When the non-polar Pbcn phase of Hf0.5Zr0.5O2 with 6.25% of the cations replaced by Ce (in-plane lattice fixed to the polar phase's (001) plane at -1% biaxial strain, most stable orientation of this phase, one Hf15Zr15Ce2O64 special quasirandom structure) is calculated with r²SCAN+rVV10, the mean Bader charge of Ce is 2.44 e, the mean Bader charge of Hf is 2.74 e, the mean Bader charge of Zr is 2.70 e and the mean Bader charge of O is -1.35 e.
When the P21/c monoclinic phase of HfO2 with Ce dopants occupying 6.25% of cation sites (in-plane lattice fixed to the polar phase's (001) plane at +1% biaxial strain, most stable orientation of this phase, one Hf30Ce2O64 special quasirandom structure) is calculated with r²SCAN+rVV10, the mean Bader charge of Ce is 2.41 e, the mean Bader charge of Hf is 2.72 e and the mean Bader charge of O is -1.35 e.
We ran r²SCAN+rVV10 on tetragonal (P42/nmc) ZrO2 with Ce on 6.25% of the cation sites (clamped to the polar phase's (111) plane at -3% biaxial strain, in its own lowest orientation, one quasi-random Zr30Ce2O64 cell) (remark: the tetragonal cell is distorted, and is tetragonal only on average) and found that its mean Bader charge of Ce is 2.42 e, its mean Bader charge of Zr is 2.68 e and its mean Bader charge of O is -1.33 e.